Computed values

Q: What does PBEsol+DMFT at 600 K with a fixed double counting, paramagnetic give for Co$_5$Mg$_3$B$_2$ [Pbam, #55] (double counting: fixed, kelvin: 600)?
A: The charge gap of the paramagnetic DMFT solution is 0.0 eV, the correlation-induced mass enhancement calculated with DMFT is 1.7, the Sommerfeld constant per formula unit calculated within DMFT is 49.8 mJ/(mol K²), the largest screened local moment along one axis from paramagnetic DMFT is 0.4 μ_B and the largest instantaneous local magnetic moment along one axis from DMFT is 1.42 μ_B.